crystal & symmetry & case & functional & result \\
\hline
orthorhombic RhZrP (210) surface & Pnma & - & PET-MAD, on a structure that it relaxed and DFT didn't & MLIP adsorption energy E$_{ads}$ of C at the MLIP-relaxed geometry 2.43 eV; E$_{ads}$(CH$_{3}$) from MLIP relaxation 0.43 eV; MLP-predicted E$_{ad}$ of C minus that of CH$_{3}$ on the MLP-relaxed structure 2.00 eV \\
rhombohedral MoHf$_{4}$C$_{3}$N$_{2}$ (0001) surface & R$\bar{3}$m & - & PET-MAD, on a structure that it relaxed and DFT didn't & MLIP adsorption energy E$_{ads}$ of C at the MLIP-relaxed geometry 1.90 eV \\
FeSn2 & I4/mcm & (110) surface & PET-MAD, on a structure that it relaxed and DFT didn't & MLIP adsorption energy E$_{ads}$ of C at the MLIP-relaxed geometry 1.68 eV; MLIP adsorption energy E$_{ads}$ of O at the MLIP-relaxed geometry -0.35 eV; E$_{ads}$(C) − E$_{ads}$(O) (MLIP relaxation and energies) 2.03 eV \\
tetragonal NiErSb$_{2}$ (001) surface & P4/nmm & - & PET-MAD, on a structure that it relaxed and DFT didn't & MLIP adsorption energy E$_{ads}$ of C at the MLIP-relaxed geometry 3.53 eV; E$_{ads}$(CH$_{3}$) from MLIP relaxation 0.53 eV; MLP-predicted E$_{ad}$ of C minus that of CH$_{3}$ on the MLP-relaxed structure 3.00 eV \\
Pd5SbP & P4/mmm & (112) surface & learned potential, on a structure that it relaxed and DFT didn't & MLIP adsorption energy E$_{ads}$ of C at the MLIP-relaxed geometry 3.34 eV; E$_{ads}$(CH$_{3}$) from MLIP relaxation 0.79 eV; MLP-predicted E$_{ad}$ of C minus that of CH$_{3}$ on the MLP-relaxed structure 2.55 eV \\
hexagonal SnIn$_{2}$Pt$_{2}$ (0001) surface & P6$_{3}$/mmc & - & learned potential, on a structure that it relaxed and DFT didn't & MLIP adsorption energy E$_{ads}$ of C at the MLIP-relaxed geometry 4.54 eV; E$_{ads}$(CH$_{3}$) from MLIP relaxation 0.98 eV; MLP-predicted E$_{ad}$ of C minus that of CH$_{3}$ on the MLP-relaxed structure 3.56 eV \\
monoclinic PdP$_{2}$ (100) surface & C2/c & - & learned potential, on a structure that it relaxed and DFT didn't & MLIP adsorption energy E$_{ads}$ of C at the MLIP-relaxed geometry 5.06 eV; E$_{ads}$(CH$_{3}$) from MLIP relaxation -0.54 eV; MLP-predicted E$_{ad}$ of C minus that of CH$_{3}$ on the MLP-relaxed structure 5.60 eV \\
ThCr2Si2-type PrNi2As2 & I4/mmm & (103) surface & learned potential, on a structure that it relaxed and DFT didn't & MLIP adsorption energy E$_{ads}$ of C at the MLIP-relaxed geometry 3.25 eV; E$_{ads}$(CH$_{3}$) from MLIP relaxation 0.90 eV; MLP-predicted E$_{ad}$ of C minus that of CH$_{3}$ on the MLP-relaxed structure 2.36 eV \\
tetragonal SnPtPd$_{4}$P (111) surface & P4/mmm & - & learned potential, on a structure that it relaxed and DFT didn't & MLIP adsorption energy E$_{ads}$ of C at the MLIP-relaxed geometry 2.14 eV; E$_{ads}$(CH$_{3}$) from MLIP relaxation -0.19 eV; MLP-predicted E$_{ad}$ of C minus that of CH$_{3}$ on the MLP-relaxed structure 2.33 eV \\
ThCr2Si2-type Ir$_{2}$YSi$_{2}$ (001) surface & - & - & learned potential, on a structure that it relaxed and DFT didn't & MLIP adsorption energy E$_{ads}$ of C at the MLIP-relaxed geometry 2.33 eV; E$_{ads}$(CH$_{3}$) from MLIP relaxation -0.19 eV; MLP-predicted E$_{ad}$ of C minus that of CH$_{3}$ on the MLP-relaxed structure 2.51 eV \\
rhombohedral MoTi$_{4}$C$_{3}$N$_{2}$ (10$\bar{1}$4) surface & R$\bar{3}$m & - & PET-MAD, on a structure that it relaxed and DFT didn't & MLIP adsorption energy E$_{ads}$ of C at the MLIP-relaxed geometry 1.73 eV \\
orthorhombic IrTa (100) surface & Pmma & - & PET-MAD, on a structure that it relaxed and DFT didn't & MLIP adsorption energy E$_{ads}$ of C at the MLIP-relaxed geometry 1.54 eV; MLIP adsorption energy E$_{ads}$ of O at the MLIP-relaxed geometry -1.96 eV; E$_{ads}$(C) − E$_{ads}$(O) (MLIP relaxation and energies) 3.50 eV \\
rhombohedral TiZrC$_{2}$ (10$\bar{1}$4) surface & R$\bar{3}$m & - & PET-MAD, on a structure that it relaxed and DFT didn't & MLIP adsorption energy E$_{ads}$ of C at the MLIP-relaxed geometry 1.34 eV \\
Heusler Ni2MnSb & Fm-3m & (210) surface & learned potential, on a structure that it relaxed and DFT didn't & MLIP adsorption energy E$_{ads}$ of C at the MLIP-relaxed geometry 1.48 eV; MLIP adsorption energy E$_{ads}$ of O at the MLIP-relaxed geometry -0.40 eV; E$_{ads}$(C) − E$_{ads}$(O) (MLIP relaxation and energies) 1.88 eV \\
ZrTaC2 & R-3m & (10-14) surface & PET-MAD, on a structure that it relaxed and DFT didn't & MLIP adsorption energy E$_{ads}$ of C at the MLIP-relaxed geometry 2.68 eV \\
hexagonal NiMoP (11$\bar{2}$1) surface & P$\bar{6}$2m & - & PET-MAD, on a structure that it relaxed and DFT didn't & MLIP adsorption energy E$_{ads}$ of C at the MLIP-relaxed geometry 1.37 eV; MLIP adsorption energy E$_{ads}$ of O at the MLIP-relaxed geometry -1.38 eV; E$_{ads}$(C) − E$_{ads}$(O) (MLIP relaxation and energies) 2.75 eV \\
L12 PbPd$_{3}$ (111) surface & - & - & learned potential, on a structure that it relaxed and DFT didn't & MLIP adsorption energy E$_{ads}$ of C at the MLIP-relaxed geometry 3.44 eV; E$_{ads}$(CH$_{3}$) from MLIP relaxation 0.81 eV; MLP-predicted E$_{ad}$ of C minus that of CH$_{3}$ on the MLP-relaxed structure 2.63 eV \\
hexagonal Ir$_{3}$Sc$_{2}$Ge (0001) surface & P6$_{3}$/mmc & - & PET-MAD, on a structure that it relaxed and DFT didn't & MLIP adsorption energy E$_{ads}$ of C at the MLIP-relaxed geometry 1.57 eV \\